r2SCAN on r2SCAN+rVV10 geometries gives a surface Hf atom (bonded to 4 F and 4 O; 2.2 Å below the adsorbate-free surface's top heavy atom) beside intact adsorbed HNMe2 on HfO2(-111) (monoclinic, fluorinated, F coverage 18.3 nm⁻²) (at a coverage of 0.76/nm²) (remark: the surface is metastable, as it has a lower form; a bond of the surface opens) a net Bader charge of the hafnium atom in the ground state of 2.73 e and a Bader charge of Hf with the core hole (hole charge included) of 2.92 e.